Calculated properties

Ba3PoSe2 in P-3m1; r2SCAN+rVV10; electron effective mass 0.41 m_0